According to r²SCAN+rVV10, an orthorhombic (Pca2_1) ZrO2(001) ferroelectric capacitor with Ti-terminated TiN(111) electrodes at zero bias (8 cation planes thick, rock-salt TiN strained to fit the film, abrupt single-domain model, polarization counted from cubic fluorite, planes counted from the interface that the polarization points away from) (remark: not checked against measurements) has a mean cation Bader charge in cation plane 7 of 2.64 e and a mean cation Bader charge in cation plane 8 of 1.90 e. According to rev-vdW-DF2//r²SCAN+rVV10, the etch step HCl(g) → Cl (on 1 Al) + H (on 3 Al) (HCl breaking its H-Cl bond) on pristine Al(111) surface (1.10 nm² cell) (remark: not checked against measurements) has an activation barrier (from the adsorbed state) of 0.21 eV, a transition-state energy (relative to the separated reactants) of 0.02 eV and a reverse barrier of 1.15 eV. According to rev-vdW-DF2, Mo(cyclo-CCHCHCHCH)(CO)2(NO) adsorbed on the Mo(321) surface has a net Bader charge on the adsorbate of -3.59 e, a work function change on adsorption (one adsorbate per 1.67 nm²) of 0.08 eV and a highest harmonic wavenumber of the adsorbate of 3108 cm-1. At the transition-state theory on optB88-vdW//r²SCAN+rVV10 level, HfCl4 adsorbed on a full inhibitor layer of acetic acid (bound by AcOH + OH* → C2H3O2* + H2O; 3.9 per nm²) on amorphous Ta2O5 film surface with an areal OH density of 4.7/nm² (1.27 nm² cell, gas at 10 Pa) (remark: not checked against measurements; one patch of a glass that a learned potential made; the slab has a lower form; with estimated vibrations) shows a log10 of the equilibrium fractional coverage by the intact molecule, ignoring reactions (250 °C) of 0.0. According to DFT-r2SCAN, an O atom (bonded to 2 In and 1 Zn at 1.96 to 2.12 Å) in amorphous mixed oxide of indium, gallium and zinc in the atomic proportions 1:3:2 (defect-free, quenched sample 7) (remark: such values missed their lab check; a learned potential made the glass) has a quadrupole coupling C_Q of ¹⁷O of 6.17 MHz and a field-gradient asymmetry η of 0.43. At the DFT-r2SCAN level, an O atom (bonded to 3 In and 1 Zn; 3.68 Å from the defect) at an O vacancy (charge +2; the missing O was bonded to 2 In and 2 Zn; nearest metals Zn at 2.2 Å, In at 2.4 Å, In at 2.5 Å, Zn at 2.7 Å and Ga at 3.4 Å) in amorphous mixed oxide of indium, gallium and zinc in the atomic proportions 3:1:1 (remark: not checked against measurements; a learned potential made the glass; without the cell's charged background, about 0.2 eV higher per unit of positive charge; with the core hole its sign may differ) shows an initial-state O 1s binding-energy shift (relative to its element's mean in the defect-free film) of 0.65 eV and an initial-state O 1s binding-energy shift (relative to the same atom without the defect) of 0.18 eV. At the DD-r²SCAN level, C on O's site next to Ti on Hf's site in monoclinic HfO2 (P21/c) (in its lowest form at each charge) (remark: not checked against measurements) shows a lowest principal value of the elastic dipole (positive if it expands the crystal) (charge -2, Fermi level at the valence band top) of -3.2 eV, a middle principal value of the elastic dipole (positive if it expands the crystal) (charge -2, Fermi level at the valence band top) of 3.5 eV and a highest principal value of the elastic dipole (positive if it expands the crystal) (charge -2, Fermi level at the valence band top) of 9.8 eV. According to DFT-r2SCAN, a Ga atom (neighbours O at 1.81, 1.88, 1.90 and 1.90 Å; nearest metal Ga at 3.08 Å; 2.2 Å from the defect) at interstitial H (charge 0; as H on metal; nearest metals Zn at 1.7 Å, Ga at 2.2 Å, Ga at 2.7 Å, In at 2.9 Å and Zn at 3.2 Å) in amorphous InGaZnO4 (cooled at 3 K/ps) (remark: a learned potential made the glass; this form is never the stable one in HSE06) has a net s spin on the atom (in its PAW sphere) of -0.004 electrons, a net p spin on the atom (in its PAW sphere) of -0.005 electrons and a net d spin on the atom (in its PAW sphere) of 0.003 electrons.